1. InAlAsSb [Pmn21]: HSE12 calculated energy band gap 1.33 eV
2. Mg2Y2Pd8SnPb3 [No. 8]: r2SCAN calculated energy band gap 0.00 eV
3. ordered Sr0.375Ca0.625 [No. 166], (11-20) slab, 10.0 Å slab: PBEsol calculated energy band gap 0.00 eV
4. Li4CaBi2 [No. 12]: DD-RSH-CAM calculated energy band gap 0.91 eV
5. VCr2Mn3 [No. 123], (110) slab, 9.9 Å slab: HSE06 calculated energy band gap 0.00 eV
6. Hg [No. 194], (0001) slab, 13.3 Å slab: HISS calculated energy band gap 0.00 eV [observed: bulk Hg (solid, R-3m): band gap 0 eV (a metal, no gap)]
7. Y5PtSe4 [I4/mmm]: r2SCAN calculated energy band gap 0.00 eV
8. MgPbF6 [No. 148]: HSE06 calculated energy band gap 5.59 eV
9. double perovskite Ba2CaTeO6, (110) slab, 8.9 Å slab: HSE06 calculated energy band gap 3.65 eV
10. InSn2Te4 [No. 122], (110) slab, 7.4 Å slab: PBEsol calculated energy band gap 0.00 eV
11. PtSiS, (100)-cut slab, ~9 Å thick, outermost S replaced by Te: N12-SX calculated energy band gap 0.63 eV
12. 12H-CdI2 [No. 164]: HSE06+D3 calculated energy band gap 3.30 eV [observed: CdI2 (phase not stated): band gap 3.5 eV]
13. Al5PAsSb3 [No. 44], (100) slab, 8.4 Å slab: r2SCAN calculated energy band gap 0.94 eV
14. Ag2CdSiS3Te [No. 8], (010) slab, 3.9 Å slab: HSE06 calculated energy band gap 2.60 eV
15. InAl4PAs4 [No. 8]: PBEsol calculated energy band gap 1.26 eV
16. Mg3La3Pt2Pd [No. 189], (10-10) slab, 6.6 Å slab: HSEsol calculated energy band gap 0.00 eV
17. TaTi3Cu6Ga2 [No. 8]: HSE06 calculated energy band gap 0.00 eV
18. Rb2IrO2F4 [No. 12]: HSE06 (remark: doubtful: the cells may be in different spin or electronic states, so their differences needn't come from the stated change) calculated energy band gap 1.70 eV
19. Mg2Pd3Sn3 [P63/mcm], (10-11) surface, 10.9 Å film: BLYP calculated energy band gap 0.00 eV
20. La2NiS [No. 63], (001) slab, 4.1 Å slab: PBEsol calculated energy band gap 0.00 eV
21. GaBP2 [No. 156]: LDA (remark: doubtful: the gap is so narrow that the bands may be crossed or inverted) calculated energy band gap 0.08 eV
22. SrMnNiGe2 [No. 119], (100) slab, 6.2 Å slab: HSE06 calculated energy band gap 0.00 eV
23. Cs2N3Br [P4/mbm], (100) surface, 12.5 Å film: LAK calculated energy band gap 4.33 eV
24. LiBaP [No. 187]: LAK calculated energy band gap 1.28 eV